First-principles data

With rev-vdW-DF2, we obtain for EtCpH adsorbed on the Ir(211) surface (EtCpH: 1-ethylcyclopentadiene) a smallest bond length between C of the adsorbate and Ir of the surface of 2.16 angstrom and a longest C–C bond in the adsorbed species of 1.53 angstrom.
Calculations on an In atom (bonded to 6 O; 3.44 Å from the defect) at interstitial H (charge -1; as a hydroxyl; nearest metals Zn at 2.3 Å, In at 2.6 Å, In at 2.7 Å, In at 3.0 Å and In at 3.0 Å) in amorphous In-Ga-Zn oxide (In:Ga:Zn = 2:1:1) with LAK on r2SCAN geometries (remark: such values missed their lab check, which had only other elements; a learned potential made the glass; it may ionize in a larger cell; metals trap two of the electrons, and in HSE06 such forms are almost never as stable as charge +1) yield a quadrupole coupling constant C_Q of ¹¹⁵In of 268 MHz.
Calculations on a substitutional indium dopant in Rh (Fm-3m) with r2SCAN + defect scattering theory yield a dilute-limit defect resistivity per at.% of 3.16 μΩ cm per at.%.
Calculations on a freestanding (110)-oriented nonpolar Pbcn ZrO2 thin film with a thickness of 2 cation layers (Miller indices referred to a 5.0 × 5.6 × 5.2 Å cell, clean surface, symmetry-constrained) with r2SCAN+rVV10 (remark: not checked against measurements; the Pbcn crystal isn't quite a minimum; keeps its phase only while its symmetry is held) yield a longitudinal surface stress along the 5.18 Å edge of the surface cell (negative if compressive) of -3.45 N/m, a surface stress ⊥ 5.18 Å cell edge (+ tensile, − compressive) of -0.08 N/m and an absolute off-diagonal component of the surface stress tensor, with one axis along the 5.18 Å cell edge of 0.01 N/m.